| formula | symmetry | functional | real part of the relative permittivity at 633 nm | imaginary dielectric function ε2(633 nm) |
|---|---|---|---|---|
| chalcopyrite CdSnSb2 | - | r²SCAN+rVV10 | 8.1 | 11 |
| hexagonal PrPdSb | P63/mmc, hexagonal | DFT-r2SCAN | 1.2 | 19 |
| tetragonal BaRh2GaSn | I4mm, tetragonal | DFT-r2SCAN | 0.60 | 16 |
| Sc4GaC2Bi | P-6m2 | DFT-r2SCAN | 0.28 | 15 |